DFT results

amorphous Ga28Se6Te66
functional: r²SCAN+rVV10
remark: a learned potential made the glass
density: 5.374 g cm⁻³
Young's modulus E: 23.6 GPa
mean coordination number (MCN): 2.94
avg. bond length: 2.685 angstrom
formation energy: -0.205 eV atom⁻¹

amorphous In18Te82
functional: r²SCAN with HSE06's shift
remark: a learned potential made the glass
refractive index at a wavelength of 1550 nm: 4.503

amorphous Zn0.69Ge0.2Al0.11O1.255
functional: r²SCAN with HSE06's shift
remark: a learned potential made the glass
refractive index at a wavelength of 633 nm: 1.905

amorphous As27Ge19Se14Te40
functional: r²SCAN with HSE06's shift
remark: a learned potential made the glass; this method failed a lab check: Tauc gap, between like materials
calculated E_Tauc: 0.729 eV

amorphous Al0.5Ge0.5O1.75
functional: r²SCAN with HSE06's shift
remark: a learned potential made the glass
calculated E_Tauc: 4.55 eV
refractive index at a wavelength of 633 nm: 1.707

amorphous Si50B41Zr9 oxide
functional: r2SCAN
remark: a learned potential made the glass
low-frequency dielectric constant: 4.40

amorphous Si0.66B0.34OxNy (N/(N+O) = 0.6)
functional: r²SCAN with HSE06's shift
remark: a learned potential made the glass
calculated E_Tauc: 4.74 eV
refractive index at a wavelength of 633 nm: 1.785

amorphous Ag12S17Te71
functional: r²SCAN with HSE06's shift
remark: a learned potential made the glass
refractive index at a wavelength of 1550 nm: 4.984

amorphous Ge29Se57Sn14
functional: r2SCAN
remark: a learned potential made the glass
low-frequency dielectric constant: 21.0

amorphous Si0.67P0.17Li0.16O1.845
functional: r2SCAN
remark: a learned potential made the glass
low-frequency dielectric constant: 4.29

amorphous Al0.42Mg0.34Ti0.16Hf0.08O1.45
functional: r²SCAN+rVV10
remark: a learned potential made the glass
density: 3.926 g cm⁻³
Young's modulus E: 130 GPa
average number of nearest neighbors per cation: 5.01
avg. bond length: 1.937 angstrom
formation energy: -3.21 eV atom⁻¹

amorphous Al0.54Hf0.27Y0.19O1.635
functional: r²SCAN with HSE06's shift
remark: a learned potential made the glass
calculated E_Tauc: 5.83 eV
refractive index at a wavelength of 633 nm: 1.859